DFT results

Q: What does r2SCAN+D4 give for α-As₂Te₃?
A: The ⁷⁵As NQR frequency is 44.2 MHz.

Task: estimate the r2SCAN+D4 result for IrAsTe [P2₁3, No. 198].
Answer: ⁷⁵As NQR frequency 70.3 MHz

Q: What does r2SCAN+D4 give for LaAsTe [Pnma, No. 62]?
A: The ⁷⁵As NQR frequency is 117.0 MHz.